DFT results

crystal; system; functional; remark; initial-state O 1s binding-energy shift (relative to its element's mean in the defect-free film) [eV]; initial-state O 1s binding-energy shift (relative to the same atom without the defect) [eV]
non-crystalline InGaZnO4; "O atom (bonded to 2 In, 1 Ga and 1 Zn; 3.08 Å from the defect) at an O vacancy (charge +2; the missing O was bonded to 1 Ga and 3 Zn; nearest metals Zn at 2.1 Å, Zn at 2.6 Å, Zn at 2.7 Å, Ga at 2.9 Å and In at 3.5 Å)"; DFT (r2SCAN); "not checked against measurements; a learned potential made the glass; without the cell's charged background, about 0.2 eV higher per unit of positive charge; with the core hole its sign may differ"; -0.22; 0.11